DFT results

DFT (PBE) run on Nb2Se8I (I422) finished: formation energy from the elements = -0.60 eV/atom